{"formula": "cubic CaH2", "sg": "Fm-3m, No. 225", "case": "(111)-oriented surface", "xc": "r2SCAN meta-GGA", "ionization potential [eV]": 4.1}
{"formula": "rock-salt LaN", "sg": "Fm-3m, No. 225", "case": "(100)-oriented surface", "xc": "r2SCAN+rVV10", "ionization potential [eV]": 3.0}